When oxygen vacancy near the Si4O5N2/Si(001) interface (0.3 Å into the amorphous Si4O5N2 from interface 1, total charge 0, reaction: Si-Si + H2S → Si-SH + H-Si) is calculated with r2SCAN + transition-state theory with a kT/h prefactor (remark: one path at one site in one model; not checked against measurements), the log10(k_forward [s⁻¹]), ZPE included, at 125 °C is -13.2, the log10(k_forward [s⁻¹]), ZPE included, at 400 °C is -2.3, the log10(k_reverse [s⁻¹]) at 125 °C, incl. ZPE is -14.1 and the log10(k_reverse [s⁻¹]) at 400 °C, incl. ZPE is -2.9.